Simulation summary

Within scalar-relativistic r2SCAN, a pair of neutral Cr and Pt atoms in vacuum (lowest electronic state found, positive if the Pt end is positive) is found to have a dipole moment (0.7 Å apart) of -2.59 D, a dipole moment (0.8 Å apart) of -2.34 D, a dipole moment (0.9 Å apart) of -2.35 D, a dipole moment (1 Å apart) of -2.39 D, a dipole moment (1.1 Å apart) of -2.28 D and a dipole moment (1.2 Å apart) of 0.58 D.
Within HSE06, w-GaN:(Mg,O) with Mg substituting 4.17% of cations and O substituting 4.17% of anions (stress-free, one quasi-random Ga46Mg2N46O2 cell) (remark: not checked against measurements) is found to have a static permittivity perpendicular to c (at fixed strain) of 9.20 and a static permittivity along c (at fixed strain) of 10.34.
Within r2SCAN, Sb_O at the (11$\bar{2}$0) prismatic stacking fault in hexagonal zinc oxide [P6$_3$mc] (with a shift of 1/2[1-101], charge -1) (remark: not checked against measurements) is found to have a segregation energy (on the site nearest the fault plane, negative if bound) of -0.838 eV.
An O atom (bonded to 1 In, 1 Ga and 2 Zn at 1.88 to 2.14 Å) in non-crystalline In–Ga–Zn oxide with [In]:[Ga]:[Zn] = 1:4:1 (defect-free, quenched sample 1) was studied in LAK on r2SCAN geometries (remark: such values missed their lab check; a learned potential made the glass), where its quadrupole coupling C_Q of ¹⁷O equals -1.04 MHz.
The reaction O-H* + SiCl4 → O-SiCl3* + HCl (first ligand exchange) on Si(100)-(2×1) fully terminated by H–Si–Si–OH dimers, all oriented the same way along the row (1.18 nm² cell) was studied in RPBE//r2SCAN+rVV10 (remark: not checked against measurements), where its adsorption energy before reaction (negative if bound) equals 0.25 eV, its reaction energy (from the separated reactants to the separated products) equals 0.05 eV, its reaction energy (from the separated reactants to the adsorbed products, before desorption) equals 0.44 eV and its desorption energy of the gaseous product equals -0.39 eV.
the H⁻ + B(NH$_2$)⁺ ion-pair channel of gas-phase BH(NH$_2$) under electron impact was studied in CCSD(T)//ωB97X-D3(BJ) (remark: not checked against measurements), where its thermochemical threshold energy at 0 K equals 11.24 eV.
gaseous C6H5I (name: iodobenzene) was studied in ωB97M-V//ωB97X-D3(BJ) (remark: not checked against measurements), where its adiabatic electron affinity equals 0.40 eV and its anion vertical detachment energy equals 2.10 eV.
The reaction SiH4(g) + Cl* → H* + SiH3Cl(g) (exchange with a surface group; the two bonds swap partners) at a surface Si atom on Cl-terminated Si$_{0.5}$Ge$_{0.5}$(001)-(2×1), pseudomorphically strained to Si (−2.0%) (2.36 nm² cell) was studied in r2SCAN+rVV10 (remark: not checked against measurements; one random arrangement of the alloy), where its activation barrier (from the adsorbed state) equals 1.50 eV, its transition-state energy (relative to the separated reactants) equals 1.37 eV, its reverse barrier (from the adsorbed products) equals 1.43 eV and its overall barrier (largest rise from any state to a later one, desorption included) equals 1.50 eV.
Al(N(CH3)2)2Cp adsorbed on Al-terminated Al3Ta(110) was studied in RPBE//rev-vdW-DF2 (remark: the same calculation in rev-vdW-DF2 missed its lab check on binding energies), where its harmonic free energy of adsorption at 10 Pa (200 °C) equals 0.69 eV, its harmonic free energy of adsorption at 10 Pa (300 °C) equals 1.03 eV and its harmonic free energy of adsorption at 10 Pa (400 °C) equals 1.37 eV.
The reaction La-O + HF → La-F + H-O of one molecule with one La-O bond in LaAlO$_3$ glass (at one 2.59 Å bond picked as typical, with the attacked La bonded to 7 O, and the leaving O to 1 Al and 3 La at angles of 92°, 99° and 102° to the bond, in the product) was studied in r2SCAN+rVV10 (remark: a learned potential made the glass; other bonds change too; the molecule falls apart with no barrier), where its distance from the attacked La to the leaving O equals 3.46 Å, its distance from the attacked La to the molecule's F equals 2.39 Å, its distance from the molecule's F to the transferred H equals 2.57 Å and its distance from the leaving O to the transferred H equals 1.00 Å.
Within r2SCAN+rVV10//PBE0-D3(BJ), the gas-phase reaction SiH2F2 → SiHF2 + H (remark: not checked against measurements) is found to have a reaction enthalpy at 298 K of 381.9 kJ/mol.
The reaction BH3(g) → BH2* + H* (dissociative adsorption; BH2 goes to the Ge atom and H to the Si atom) at the two atoms of one dimer (bare Si and bare Ge) on adsorbate-free Si$_{0.75}$Ge$_{0.25}$(001)-(2×1) with its in-plane lattice constrained to that of Si (−1.0%) (2.36 nm² cell) was studied in r2SCAN+rVV10 (remark: one random arrangement of the alloy), where its B-Ge distance at the transition state (a bond that the reaction forms) equals 2.01 Å, its H-Si distance at the transition state (a bond that the reaction forms) equals 1.52 Å, its B-H distance at the transition state (a bond that the reaction breaks) equals 1.98 Å and its lower bound on the transition state's imaginary frequency equals 281 cm-1.
Within ωB97M(2) with measured sublimation enthalpies, the reaction MoCp(CO)2(NO)(g) + 5 H2O2(g) → Mo(s) + 6 CO2(g) + CO(g) + 15/2 H2(g) + 1/2 N2(g) (remark: the same calculation in ωB97M-V missed its lab check) is found to have a reaction enthalpy at 298 K of -16.07 eV.
An In atom (bonded to 5 O; 3.15 Å from the defect) at interstitial H (charge -1; as a hydroxyl; nearest metals Ga at 2.6 Å, In at 2.6 Å, In at 2.6 Å, In at 2.7 Å and In at 3.2 Å) in amorphous In-Ga oxide (In:Ga = 1:1) was studied in HSE06 on r2SCAN geometries (remark: such values missed their lab check, which had only other elements; a learned potential made the glass; it may ionize in a larger cell; metals trap two of the electrons, and in HSE06 such forms are almost never as stable as charge +1), where its quadrupole coupling C_Q of ¹¹⁵In equals 337 MHz.
IrTe2 [C2/m] (r2SCAN structure, axes b < c < a) was studied in PBEsol, where its mean Fermi velocity equals 5.02 ×10⁵ m/s.
a rutile TiO$_2$ supercell (12 formula units) containing 1 oxygen vacancy and 1 Be substituting for Ti (lowest arrangement found, stress-free, space group P1) was studied in PBEsol (remark: not checked against measurements), where its theoretical band gap equals 2.06 eV.
Within r2SCAN-D4//ωB97X-D3(BJ), the reactant complex of the gas-phase abstraction RhCl(PF3)2 + H → Rh(PF3)2 + HCl (doublet) (remark: not checked against measurements) is found to have an enthalpy at 298 K relative to the separated reactants of -186.6 kJ/mol.
Within HISS, interstitial H near the a-HfO$_2$/a-InGa$_3$Zn$_2$O$_8$ interface (1.2 Å into the amorphous InGa3Zn2O8 from interface 2, bonded to 1 O at charge +1, bonded to 2 Zn at charge -1) (remark: one site in one model; shallow levels aren't counted) is found to have a stable charge across the gap of amorphous InGa3Zn2O8 of 1 e.
Dichlorobis(cyclopentadienyl)hafnium adsorbed on a full inhibitor layer of acetic acid (bound by AcOH + OH* → C2H3O2* + H2O; 3.4 per nm²), less one molecule per cell, on non-crystalline SiO$_2$ with 4.1 surface OH groups per square nanometer (1.45 nm² cell, gas at 10 Pa) was studied in transition-state theory on r2SCAN+rVV10 (remark: not checked against measurements; one patch of a glass that a learned potential made; the slab has a lower form; with estimated vibrations), where its log10 of the equilibrium fractional coverage by the intact molecule, ignoring reactions (250 °C) equals -5.5.
Within PBE0-D3(BJ)//ωB97X-D3(BJ), gaseous MnCp(OH) (name: (cyclopentadienyl)(hydroxo)manganese) (remark: not checked against measurements) is found to have a vertical ionization energy of 7.84 eV, an adiabatic ionization energy of 7.63 eV, a vertical electron affinity of 0.07 eV, an adiabatic electron affinity of 0.27 eV and an anion vertical detachment energy of 0.53 eV.
gaseous SnMe3(NH2)⁻ (doublet, anion of: amidotrimethyltin) was studied in ωB97X-D3(BJ) (remark: the ion is at best metastable), where its largest C-Sn-N angle equals 164 degrees.
The etch step (*N)SiF3 + PF5(g) → *N(PF4) + SiF4(g) (PF5 breaking the last Si-N back bond; once the site has reacted with 2 HF; the site also has a dative bond) on β-Si3N4(0001) with 6.0 NH2 and 6.0 NH per nm² (1.50 nm² cell) was studied in HSE06-D3(BJ)//r2SCAN+rVV10 (remark: r2SCAN+rVV10 missed its lab check on barriers; a higher saddle may lie on the way; other bonds change too; the reference surface relaxed to a lower form), where its activation barrier (from the adsorbed state) equals 1.71 eV, its transition-state energy (relative to the separated reactants) equals 1.44 eV and its overall barrier (largest rise from any state to a later one, desorption included) equals 1.71 eV.
C-doped SiGe (F-43m, 6.25% of Ge sites substituted, 1.5×10²¹ cm⁻³) (ordered alloy, periodic array of neutral dopants, at the undoped r2SCAN lattice) was studied in r2SCAN (remark: not checked against measurements), where its mean linear lattice strain if the cell were freed equals -1.341 %, its linear lattice strain per dopant density equals -9.15 Å³ and its theoretical change in the band gap from the dopants' lattice strain alone equals -0.062 eV.
the gas-phase dissociation SiCl3(OH) → SiCl2(OH) + Cl was studied in ωB97M-V//ωB97X-D3(BJ) (remark: not checked against measurements), where its bond dissociation energy at 0 K equals 4.87 eV.
An H atom (nearest O at 0.974 and 2.12 Å; its O has Zn at 2.06 Å (which has 4 O), Zn at 2.08 Å (5 O), In at 2.23 Å (7 O)) at an O vacancy holding two H (charge +1; as one H on metal and a hydroxyl; the missing O was bonded to 1 In and 2 Ga; nearest metals Ga at 2.0 Å, Ga at 2.2 Å, In at 2.3 Å, Zn at 2.9 Å and Zn at 3.0 Å) in InGaZnO$_4$ in the amorphous phase was studied in LAK on r2SCAN geometries (remark: not checked against measurements; a learned potential made the glass; it may ionize in a larger cell; this form is never the stable one in HSE06), where its isotropic ¹H hyperfine coupling equals -13.7 MHz, its principal ¹H hyperfine value (smallest in size) equals 16.3 MHz, its principal ¹H hyperfine value (middle in size) equals -27.1 MHz and its principal ¹H hyperfine value (largest in size) equals -30.4 MHz.
Within scalar-relativistic r2SCAN, a pair of neutral Al and Pb atoms in vacuum (lowest electronic state found, the interaction energy over the bare nuclei's repulsion) (remark: not checked against measurements) is found to have a screening function (0.25 Å apart) of 0.163, a screening function (0.3 Å apart) of 0.126, a screening function (0.35 Å apart) of 0.0991, a screening function (0.4 Å apart) of 0.0792, a screening function (0.45 Å apart) of 0.0637 and a screening function (0.5 Å apart) of 0.0516.
An In atom (bonded to 5 O at 2.09 to 2.36 Å) in non-crystalline In–Ga–Zn oxide with [In]:[Ga]:[Zn] = 2:3:1 (defect-free, quenched sample 1) was studied in LAK on r2SCAN geometries (remark: such values missed their lab check, which had only other elements; a learned potential made the glass), where its quadrupole coupling C_Q of ¹¹⁵In equals 153 MHz.
cubic PtAg$_3$ [Pm$\bar{3}$m] (r2SCAN structure) was studied in r2SCAN + spin-orbit coupling, where its ballistic conductance per area (across the (001) plane) equals 0.655 ×10¹⁵ S/m², its ballistic conductance per area (across the (110) plane) equals 0.693 ×10¹⁵ S/m² and its ballistic conductance per area (across the (111) plane) equals 0.686 ×10¹⁵ S/m².
Within r2SCAN, C_i at an asymmetric Σ27 GB in bcc W ((1 $\bar{4}$ 1)/($\bar{1}$1 $\bar{4}$ 5), 35.4°) (site ranked 3 of 77 from the most stable by a learned potential, 0.78 solute atoms per nm²) (remark: the solute changed the boundary's structure) is found to have a shortest C-W distance of 2.08 Å, a Bader charge of the C solute of -1.55 e and a Voronoi volume of the C solute of 11.8 Å³.
Within transition-state theory with Eckart tunneling on ωB97M-V//ωB97X-D3(BJ), the gas-phase reaction Mo(cyclo[CH2CHCHCHCHCHCH])(CO)2 + SiH3OH → MoH(cyclo[CH2CHCHCHCHCHCH])(OSiH3)(CO)2 (second reactant: a molecular model of a lone silanol, in its smallest model; surface modeled: silica) (remark: not checked against measurements) is found to have a log10 of the rate constant in cm³ molecule⁻¹ s⁻¹ (100 °C, high-pressure limit) of -16.1, a log10 of the rate constant in cm³ molecule⁻¹ s⁻¹ (200 °C, high-pressure limit) of -15.9, a log10 of the rate constant in cm³ molecule⁻¹ s⁻¹ (300 °C, high-pressure limit) of -15.8 and a log10 of the rate constant in cm³ molecule⁻¹ s⁻¹ (400 °C, high-pressure limit) of -15.6.
the Langmuir–Hinshelwood step SiCH3* + H* → CH4* + Si* on Si-terminated tetragonal WSi2(112) was studied in RPBE//rev-vdW-DF2, where its activation barrier from the separately adsorbed reactants equals 2.24 eV.
perovskite BaZrO3 ((001) film at +2% biaxial strain, space group Fmmm) was studied in PBEsol (remark: not checked against measurements; its symmetry isn't settled), where its strain energy relative to the stress-free cell equals 57.0 meV per formula unit and its mean in-plane stress (positive if tensile) equals 6.2 GPa.